DFT results

Crystal  Symmetry  Theory  Electronic permittivity by r2SCAN  experiment
AlP<sub>3</sub>Si  Pnma  DFT (r2SCAN)  11.96  -
LiHo$_3$GeS$_7$  P6$_3$, no. 173  DFT (r2SCAN)  6.63  -
AgCd2AlTe4  I-42m  DFT (r2SCAN)  7.53  -
BiInS<sub>3</sub>  P2<sub>1</sub>/m  DFT (r2SCAN)  9.22  -
Al<sub>2</sub>CaO<sub>4</sub>  C2  DFT (r2SCAN)  2.77  -
AgCuI<sub>2</sub>  I-42d  DFT (r2SCAN)  5.31  -
post-perovskite Al<sub>2</sub>O<sub>3</sub>  -  DFT (r2SCAN)  3.28  Al2O3 (phase not stated): electronic permittivity 3.1 (from n squared)
GeNa<sub>2</sub>O<sub>4</sub>Zn  Pc  DFT (r2SCAN)  2.88  -
Cl<sub>6</sub>Mg  P-1  DFT (r2SCAN)  3.26  -
AgAlCs<sub>2</sub>F<sub>6</sub>  Fm-3m  DFT (r2SCAN)  2.43  -
Al<sub>5</sub>La<sub>3</sub>O<sub>12</sub> garnet  -  DFT (r2SCAN)  3.56  -
Ca<sub>2</sub>GaS<sub>5</sub>Sb  Pnma  DFT (r2SCAN)  6.52  -
As<sub>3</sub>KSn<sub>3</sub>  Pnma  DFT (r2SCAN)  12.00  -
AlSiTe  R-3m  DFT (r2SCAN)  7.80  -
Ag<sub>4</sub>Bi<sub>2</sub>O<sub>5</sub>  Pnna  DFT (r2SCAN)  6.41  -
Rb2Se2O5  P1  DFT (r2SCAN)  2.55  -
ordered InTe<sub>0.5</sub>Se<sub>0.5</sub>  P-6m2  DFT (r2SCAN)  8.44  -
CdZnSi2As4  I-4  DFT (r2SCAN)  11.29  -
spinel CdGa<sub>2</sub>O<sub>4</sub>  Fd-3m  DFT (r2SCAN)  4.11  -
Zn2SiTe4  I-42m  DFT (r2SCAN)  8.23  -
HHgS  P2<sub>1</sub>/c  DFT (r2SCAN)  5.81  -
Na2OsO4  P-62m  DFT (r2SCAN)  4.75  -
Ba<sub>3</sub>Ge<sub>4</sub>P<sub>6</sub>  P2<sub>1</sub>/m  DFT (r2SCAN)  9.40  -
C<sub>4</sub>F<sub>12</sub>O<sub>5</sub>Sb<sub>2</sub>  C2/c  DFT (r2SCAN)  2.07  -